Crystal  Symmetry  System  Functional  Remark  Result
ordered Hf2.5Ti1.5Ta3  Pm  -  r²SCAN  -  density of states within about 0.4 eV of the Fermi level 1.104 states/eV per atom
Hf2VPt  P4/mmm  -  PET-OMAD-S (machine-learned potential)  -  volume 17.4 Å³/atom
C10H20N6NiO8S2  P-1  at 2 GPa  rVV10  -  lowest optical phonon at the zone centre (negative if imaginary) 76.05 cm⁻¹
Cd2Sn3S3Se2  R-3m  -  MACE-MPA-0 (machine-learned potential)  -  lowest optical phonon at the zone centre (negative if imaginary) 37.75 cm⁻¹
InAl3PAs3  Pmm2  -2.4% uniaxial strain along [001], other dimensions held  DD-RSH-CAM  -  calculated band gap 1.98 eV
CB4Cl6O  R3m  at 1.5 GPa  rVV10  doubtful: two programs disagree under rVV10  mean electron mass 2.69 m_e
YCuSi  P63/mmc  -  r²SCAN  -  density of states within about 0.2 eV of the Fermi level 0.430 states/eV per atom; shear modulus (Hill average) 59.88 GPa; Young's modulus (Hill average) 150.0 GPa; elastic constant C11 216.6 GPa; elastic constant C12 52.89 GPa; elastic constant C13 74.14 GPa
CsCl-type TiRu  -  [110]–[001] shear strain: +4.5%  LDA  -  density of states within about 0.2 eV of the Fermi level 0.263 states/eV per atom; mean Fermi velocity 7.109 10⁵ m/s